Formula & Space group & Theory & Calculated min. direct gap [eV] & measured \\
\hline
tetragonal sodium lithium beryllium fluoride Na$_{2}$LiBe$_{2}$F$_{7}$ & P$\bar{4}$2$_{1}$m & HSE06 & 9.82 & - \\
orthorhombic InSbSe & Pnma & HSE06 & 1.43 & - \\
trigonal Bi$_{2}$Ge$_{2}$Te$_{5}$ & - & HSE06 & 0.78 & - \\
cuprite (Cu$_{2}$O) & - & HSE06 & 2.06 & band gap 2.17 eV (cubic, 298 K) \\